Simulation summary

We ran PBEsol on IrNbSi (space group Pnma) (r2SCAN structure, axes b < a < c) and found that its product of bulk resistivity and electron mean free path for current along a, with constant mean free path is 48.7 ×10⁻¹⁶ Ω m², its b-axis ρ₀λ figure of merit in the constant-mean-free-path approximation is 34.9 ×10⁻¹⁶ Ω m², its (ρ₀λ)_c, constant mean free path is 55.3 ×10⁻¹⁶ Ω m² and its ρ·λ (constant-MFP model, with ρ taken as 3/Tr σ) is 44.6 ×10⁻¹⁶ Ω m².

When the product complex of the gas-phase protolysis RhCp(CO)2 + HI → RhI(CO)2 + CpH (singlet) is calculated with ωB97M-V//ωB97X-D3(BJ) (remark: not checked against measurements), the enthalpy relative to the separated reactants at 298 K is -47.7 kJ/mol.

We ran r2SCAN on an O atom (bonded to 1 In, 1 Ga and 2 Zn; to 2 In, 1 Ga and 1 Zn without the defect; 2.93 Å from the defect) at an O vacancy holding one H (charge -1; as H on metal; the missing O was bonded to 1 Ga and 3 Zn; nearest metals Ga at 1.7 Å, Zn at 2.0 Å, Zn at 2.5 Å, Zn at 2.6 Å and Zn at 3.3 Å) in amorphous mixed oxide of indium, gallium and zinc in the atomic proportions 1:1:4 (remark: such values missed their lab check; a learned potential made the glass; it may ionize in a larger cell; metals trap two of the electrons, and in HSE06 such forms are almost never as stable as charge +1; includes a lasting rearrangement of the glass) and found that its C_Q(¹⁷O) is -2.17 MHz and its electric-field-gradient (EFG) asymmetry η is 0.31.

When N on O's site next to N on O's site in β-Ga2O3 (space group C2/m) (in its lowest form at each charge) is calculated with r2SCAN (remark: not checked against measurements), the P_min (q = 0), lowest principal value of the elastic dipole tensor Pij (P > 0 for expansion) is -8.2 eV, the intermediate principal elastic dipole component, charge 0 (sign convention: positive = expansive) is 6.3 eV and the highest principal component of the elastic dipole tensor, P_max (charge state 0, positive for expansion of the host) is 8.0 eV.

We ran PBE0-D3(BJ)//ωB97X-D3(BJ) on the gas-phase dissociative ionization e⁻ + Co(CO)(NO)(SMe2) → Co(CO)(NO) + Me2S⁺ + 2 e⁻ (remark: not checked against measurements) and found that its minimum energy thermochemically required for the reaction at 0 K is 9.70 eV.

When CHCHCHC on Rh(111) is calculated with RPBE//rev-vdW-DF2 (remark: the same calculation in rev-vdW-DF2 missed its lab check), the formation energy w.r.t. CH4(g) + H2(g) is 5.26 eV.

We ran r2SCAN with HSE06 band edges on interstitial Si in Al7InN8 (space group Cm) (an ordered alloy) (remark: a lower state may be missing; a charge may not be stable) and found that its lowest stable defect charge state is -2 e.

We ran r2SCAN+rVV10//rev-vdW-DF2 on CHOH(ads) → CH(ads) + OH(ads) on mixed-terminated (Al/Rh) RhAl(110) (remark: not checked against measurements) and found that its ΔE_rxn (species adsorbed separately) is -0.67 eV.

We ran HSE06 (partly with r2SCAN force constants) + T-matrix and Boltzmann transport on substitutional vanadium on the Al site in wurtzite AlN (space group P63mc) (charge +2, no free-carrier scattering, 1e20 defects/cm³, averaged over directions) (remark: the same calculation in r2SCAN missed its lab check on dopants that give free carriers; the defect's scattering is probably a little low) and found that its lattice thermal conductivity κL at 300 K for a boundary mean free path of 20 nm is 29.7 W/(m·K), its lattice thermal conductivity κL at 300 K for a boundary mean free path of 100 nm is 66.9 W/(m·K) and its lattice thermal conductivity κL at 300 K for a boundary mean free path of 1000 nm is 129 W/(m·K).

When the gas-phase reaction MoF6 + cyclo[CH2SiH2CH2SiH2] → Mo(CH2SiH2CH2SiH2F)F5 (second reactant: a molecular model of a carbosilane ring of two Si; surface modeled: a low-k organosilicate) is calculated with ωB97X-D3(BJ), the charge on the molybdenum centre in the product by Hirshfeld partitioning is 1.05 e and the q_Hirshfeld(Si) at the reaction site in the product is 0.42 e.

We ran detailed balance with unit sticking on rev-vdW-DF2 on atomic Cl adsorbate on the Si termination of IrSi(011) (b < a < c) (remark: this method missed its lab check on binding energies) and found that its log10 k_des(200 °C) in s⁻¹ is -24.2, its log10 k_des(300 °C) in s⁻¹ is -17.6 and its log10 k_des(400 °C) in s⁻¹ is -12.9.

When the gas-phase oxidative addition Ni(PF3)3 + SiH2Cl2 → NiH(SiHCl2)(PF3)3 is calculated with PBE0-D3(BJ)//ωB97X-D3(BJ) (remark: the same calculation in ωB97M-V missed its lab check on transition metals' reaction enthalpies; the bond is only partly broken in the product), the ΔH of reaction at 298 K is -74.4 kJ/mol.

When gaseous Ru(CO)3(N2)⁻ (doublet, anion of: tricarbonyl(dinitrogen)ruthenium) is calculated with ωB97X-D3(BJ), the center-to-ligand d_min(Ru–C) is 1.862 Å, the longest Ru(center)–C(ligand) distance is 1.885 Å, the Ru–N distance (center to ligand) is 2.028 Å, the minimum C-Ru-C angle is 93 deg, the largest C–Ru–C bond angle is 125 deg and the minimum C-Ru-N angle is 101 deg.

We ran r2SCAN on tetragonal (P42/nmc) HfO2 with Gd on 6.25% of the cation sites and compensating vacancies on 1.56% of the O sites (clamped to the polar phase's (001) plane at +3% biaxial strain, in its own lowest orientation, one quasi-random Hf30Gd2O63 cell) (remark: not checked against measurements; the tetragonal cell is distorted, and is tetragonal only on average) and found that its pseudocubic short-axis length is 5.078 Å, its intermediate pseudocubic lattice constant is 5.201 Å and its pseudocubic long-axis length is 5.425 Å.

We ran r2SCAN+rVV10 on a short-circuited metal-ferroelectric-metal capacitor of P4mm BaTiO3(001) with RuO2-terminated SrRuO3(001) as the metal (17 cation planes thick, ending in BaO, cubic perovskite SrRuO3 strained to fit the film, abrupt single-domain model, with La in place of all the outermost cations at its top interface, polarized away from the top interface, reached by spontaneous reversal from the opposite polarity, planes counted from the interface that the polarization points away from) (remark: not checked against measurements) and found that its PDOS of cation plane 1 at the Fermi level is 0.076 per eV per cation, its PDOS of cation plane 2 at the Fermi level is 0.053 per eV per cation, its PDOS of cation plane 3 at the Fermi level is 0.00091 per eV per cation, its PDOS of cation plane 4 at the Fermi level is 0.0028 per eV per cation, its PDOS of cation plane 5 at the Fermi level is 3.9e-05 per eV per cation and its PDOS of cation plane 6 at the Fermi level is 0.00019 per eV per cation.

When Pb-doped monoclinic HfO2 (P21/c) with Pb on 3.12% of cation sites and charge-compensating vacancies on 1.56% of O sites (stress-free, one quasi-random Hf31PbO63 cell) is calculated with r2SCAN+rVV10 (remark: not checked against measurements), the pseudocubic short-axis length is 5.081 Å, the intermediate pseudocubic lattice constant is 5.204 Å and the pseudocubic long-axis length is 5.256 Å.

When atomic Cl adsorbed on bare C54-TiSi2(001) (coverage 0.64 per nm²) is calculated with r2SCAN+rVV10 (remark: the clean slab may have lower forms; the thin slab distorts; the surface is metastable, as it has a lower form; a bond of the surface opens), the shortest bond from adsorbate Cl to surface Ti is 2.47 Å.

When TiCl4 adsorbed on a full inhibitor layer of acetic acid (bound by AcOH + NH2* → C2H3O2* + NH3; 4.3 per nm²) on amorphous Si3N4 film surface with NH2 and NH site densities of 4.3 and 4.3 nm⁻², respectively (1.16 nm² cell) is calculated with transition-state theory on rev-vdW-DF2//r2SCAN+rVV10 (remark: not checked against measurements; one patch of a glass that a learned potential made; the slab has a lower form; with estimated vibrations), the Ea(molecular desorption, 250 °C) in the Arrhenius rate law is 0.81 eV, the log10 k_des (k_des in s⁻¹) for desorption of the intact molecule at 150 °C is 7.9, the log10 k_des (k_des in s⁻¹) for desorption of the intact molecule at 250 °C is 9.8 and the log10 k_des (k_des in s⁻¹) for desorption of the intact molecule at 350 °C is 11.0.

We ran LAK + Boltzmann transport with a constant mean free path on Ga12PtY4 (space group Im-3m) (r2SCAN structure) (remark: not checked against measurements) and found that its transverse orbital magnetoresistance Δρ/ρ at Bλ = 100 T nm (averaged over three axes) is 8.3 %, its transverse orbital magnetoresistance Δρ/ρ at Bλ = 1000 T nm (averaged over three axes) is 220 %, its longitudinal Lorentz-force magnetoresistance Δρ/ρ0 (three-axis mean, B × mean free path = 100 T nm) is 5.2 % and its longitudinal Lorentz-force magnetoresistance Δρ/ρ0 (three-axis mean, B × mean free path = 1000 T nm) is 33 %.

We ran optB86b-vdW on r2SCAN geometries on interstitial Ta in NZr (space group Fm-3m) (remark: not checked against measurements) and found that its E_sol(Ta) vs. bulk Ta is 10.64 eV.

When Zn on In's site in bixbyite In2O3 (space group Ia-3) (charge +1, spin 1, on the In site with 6 O at a mean 2.19 Å, about C2 symmetry, nucleus: In with 6 O at 2.12 to 2.27 Å, 2.27 Å from the atom with the most spin, mean of 2 alike) is calculated with r2SCAN on HSE06 geometries (remark: a lower, rearranged state exists), the quadrupolar coupling constant CQ of ¹¹⁵In is 166 MHz and the net unpaired spin inside the atomic Voronoi polyhedron is -0.005 electrons.

When an O atom (bonded to 2 Ga and 1 Zn; 2.88 Å from the defect) at interstitial H (charge -1; as H on metal; nearest metals Ga at 1.5 Å, Ga at 2.0 Å, Ga at 3.2 Å, Zn at 3.3 Å and Ga at 3.6 Å) in amorphous ternary oxide containing gallium and zinc in a mole ratio of 5 to 1 is calculated with r2SCAN (remark: not checked against measurements; a learned potential made the glass; usually not the lowest form at this charge; includes a lasting rearrangement of the glass; without the cell's charged background, about 0.2 eV higher per unit of positive charge; with the core hole its sign may differ), the initial-state O 1s core-level binding energy shift relative to the O average in the defect-free film is -0.11 eV and the initial-state chemical shift of the O 1s XPS binding energy from the same atom's defect-free value is -0.21 eV.

When w-GaN:Lu with Lu at 8.33% of cation sites ((0001) film at -1% biaxial strain, one quasi-random Ga44Lu4N48 cell) is calculated with r2SCAN (remark: the same calculation in r2SCAN+rVV10 missed its lab check), the electronic dielectric constant in the basal plane is 5.45 and the ion-clamped dielectric constant parallel to c is 5.67.

When one N atom replacing one O atom in a-InGaZnO4 cooled at a rate of 270 K ps⁻¹ (at an O site originally bonded to Ga at 1.83 Å, Zn at 2.02 Å, In at 2.14 Å, In at 2.21 Å) is calculated with HSE06 (remark: a learned potential made the glass; not checked against measurements, and a related check on crystals missed; a single hole may be bound too weakly; one site in one model), the effective correlation energy U_eff is -0.03 eV.

When B bound to a monovacancy in Ru (space group P63/mmc) (B next to 8 Ru) is calculated with r2SCAN+rVV10 on rescaled r2SCAN geometries (remark: not checked against measurements), the ZPE-uncorrected E_bind(B_i–vacancy) with attraction taken as positive is 1.94 eV and the trapping energy of interstitial boron at the vacancy (positive if trapping is favourable, including r2SCAN zero-point energy) is 2.02 eV.

When the P_W substitutional defect at the (103) symmetric [010]-tilt grain boundary in C11b WSi2 (one solute atom per 1.00 nm²) is calculated with PBEsol (remark: not checked against measurements), the energy of the solute at its most stable segregation site minus that on a substitutional site in bulk WSi2 is -1.45 eV.

When the reaction TaI5* + SiH3* → TaI4* + SiH3I* on Si-terminated TaSi2(10-12) is calculated with r2SCAN+rVV10//rev-vdW-DF2 (remark: the same calculation in rev-vdW-DF2 missed its lab check; close to its periodic image, so may depend on the cell's size; the barrier may be far too high, as the path may not begin at the reactant's lowest pose; further bonds break past the saddle), the energy barrier measured from the isolated adsorbed reactants is 1.24 eV.

When the gas-phase dissociative electron attachment e⁻ + ZnH(OiPr) → ZnH + OiPr⁻ is calculated with B2GP-PLYP-D3(BJ)//ωB97X-D3(BJ) (remark: not checked against measurements), the minimum energy thermochemically required for the reaction at 0 K is 2.08 eV.

We ran r2SCAN on an In atom (bonded to 6 O; 3.83 Å from the defect) at an O vacancy holding one H (charge +1; as H on metal; the missing O was bonded to 2 In and 2 Ga; nearest metals In at 2.0 Å, Ga at 2.3 Å, In at 2.3 Å, Ga at 2.4 Å and In at 2.9 Å) in amorphous mixed oxide of indium, gallium and zinc in the atomic proportions 3:2:1 (remark: not checked against measurements; a learned potential made the glass; without the cell's charged background, about 0.2 eV higher per unit of positive charge; with the core hole its sign may differ) and found that its initial-state In 1s core-level binding energy shift relative to the In average in the defect-free film is -0.22 eV and its initial-state chemical shift of the In 1s XPS binding energy from the same atom's defect-free value is 0.10 eV.

We ran PBEsol on r2SCAN+rVV10 geometries on a free-standing (001) slab of polar orthorhombic (Pca21) HfO2 with 6 cation layers (polar axis c, with 1 × (Cl⁻ added on the positive face and H⁺ added on the negative face) per 26 Å² cell) (remark: not checked against measurements; rough, as the bare film leaves this phase) and found that its ΔE_rxn per pair of charges added to the faces (clean-slab reference, HCl consumed, exothermic if negative) is -1.022 eV.

We ran r2SCAN+rVV10 on single Ir atom on bicrystalline freestanding monolayer h-BN, 21.8° tilt boundary, 5-7 ring structure with N-N bonds (at the transition state for passing through) (remark: the highest hop lies on one face, not in the crossing) and found that its deformation energy of the sheet is 1.85 eV.

When an O atom (bonded to 2 Ga and 1 Zn; 2.52 Å from the defect) at interstitial H (charge -1; as H on metal; nearest metals Ga at 1.6 Å, Zn at 1.8 Å, Ga at 3.0 Å, Ga at 3.3 Å and Zn at 3.4 Å) in amorphous mixed oxide of indium, gallium and zinc in the atomic proportions 1:3:2 is calculated with LAK on r2SCAN geometries (remark: such values missed their lab check; a learned potential made the glass; usually not the lowest form at this charge), the C_Q(¹⁷O) is 4.45 MHz.